revPBE run on InGaTe₂, 2D sheet finished: average in-plane Young's modulus of the sheet = 43.93 N/m
PBEsol run on GaN, sheet finished: average in-plane Young's modulus of the sheet = 107.2 N/m
PBEsol+D3 run on cadmium iodide, 2D sheet finished: average in-plane Young's modulus of the sheet = 30.29 N/m
PBE run on molybdenum diselenide, 2D sheet finished: average in-plane Young's modulus of the sheet = 103.9 N/m
PBEsol run on molybdenum disulphide, 2D sheet finished: average in-plane Young's modulus of the sheet = 133.3 N/m
MACE-MPA-0 (machine-learned potential) run on tungsten ditelluride, 2D sheet finished: average in-plane Young's modulus of the sheet = 98.33 N/m
PBEsol run on TiSeTe, 2D sheet (remark: doubtful: differences from other cells or methods may come from unequal k-meshes, smearings or other settings) finished: average in-plane Young's modulus of the sheet = 50.03 N/m
vdW-DF-cx run on calcium iodide, 2D sheet finished: average in-plane Young's modulus of the sheet = 19.52 N/m
SevenNet-0 (machine-learned potential) run on vanadium diselenide, 2D sheet finished: average in-plane Young's modulus of the sheet = 32.21 N/m
SevenNet-l3i5 (machine-learned potential) run on tantalum disulfide, 2D sheet finished: average in-plane Young's modulus of the sheet = 76.03 N/m
PBE run on zirconium diselenide, 2D sheet finished: average in-plane Young's modulus of the sheet = 61.65 N/m
PET-OMat-S (machine-learned potential) run on yttrium oxybromide, 2D sheet finished: average in-plane Young's modulus of the sheet = 103.8 N/m
PET-MAD-S 1.6+D3(BJ) (machine-learned potential) run on arsenic triiodide, 2D sheet finished: average in-plane Young's modulus of the sheet = 20.48 N/m
SevenNet-0 (machine-learned potential) run on lead selenide, 2D sheet finished: average in-plane Young's modulus of the sheet = 35.52 N/m
r²SCAN+D3(BJ) run on arsenic selenide, 2D sheet finished: average in-plane Young's modulus of the sheet = 40.84 N/m
PET-OMat-S (machine-learned potential) run on gallium(II) sulfide, 2D sheet finished: average in-plane Young's modulus of the sheet = 68.92 N/m